SNF3 (space group No. 62) (pressurized to 6 GPa) was studied in r2SCAN+D3(BJ), where its orientationally averaged effective hole mass (harmonic average) equals 1.938 m₀.
Within DFT (PBEsol), BaSrZrS4 (space group I4mm) is found to have a calculated E_gap of 0.35 eV.